L10 MnAl, (101)-oriented surface | BEEF-vdW, on RPBE's structures | ΔE_COOH* (BEEF-vdW) -1.10 eV | ΔE(*COOH) − ΔE(*HCOO) from DFT with BEEF-vdW 0.63 eV | ΔE_HCOO* (BEEF-vdW) -1.73 eV
KCu2Ga3 (space group Cmcm) | DFT (r2SCAN) | volumetric mass density 5.71 g/cc | formation energy with respect to competing phases 21 meV per atom | cohesive energy per atom 3.01 eV atom⁻¹ | N(E_F) 0.39 per eV per atom
Ca1 I6 Sn2 (space group R3̄m) | DD-RSH-CAM | calculated electronic band gap from the dielectric-dependent range-separated hybrid DD-RSH-CAM 3.02 eV
CsK2Cu3As2 (space group R-3m), (0001) surface | DFT (r2SCAN) | hydrogen adsorption energy calculated with the r²SCAN functional 0.72 eV | oxygen adsorption energy calculated with the r²SCAN functional 0.55 eV | hydrogen adsorption energy minus oxygen adsorption energy with the r2SCAN meta-GGA functional 0.17 eV
full-Heusler Co₂MnSn, (311)-oriented surface | DFT (r2SCAN) | electron work function 4.24 eV
β-Ca₃Al₂N₄ | TASK | calculated E_g^dir − E_g (TASK) 0.00 eV
chalcopyrite AuInSe₂ | r²SCAN+rVV10 | average volume per atom 27.2 Å^3/atom
As1 Cu1 Si1 Zr1 (space group P4/nmm), (102)-oriented surface | r²SCAN+rVV10 | surface energy σ 1.59 J/m^2
perovskite ScRhO₃ | DFT (r2SCAN) | average volume per atom 10.4 Å^3/atom
FeGa4 (space group Im-3m), (321) surface | DFT (r2SCAN) | surface energy σ 1.03 J/m^2
Co1 Mg1 O2 (space group P2₁/m), (101)-oriented surface | r²SCAN+U+rVV10 | ionisation energy 4.61 eV
Ga1 O6 Sb1 Sr2 (space group C2/m) | r²SCAN+rVV10 | formation energy from the elements -2.54 eV atom⁻¹
Cr1 F6 Rb1 (space group R3̄) | r²SCAN+rVV10 | compression modulus 24 GPa
Hg2Cd2ZnTe5 (space group I-4m2), interstitial N | r²SCAN+rVV10 | binding energy of a single interstitial N atom -3.15 eV | relaxation volume of one N interstitial 4.4 Å3 | change in the cell's net magnetic moment due to a single nitrogen interstitial 1 Bohr magnetons
Br5 In1 Sn2 (space group I4/mcm), start: r²SCAN | GW (G0W0 from r²SCAN) | calculated electronic band gap 3.75 eV
W2Al (space group P-3m1) | DFT (r2SCAN) | shear modulus μ 106 GPa | Young's modulus 278 GPa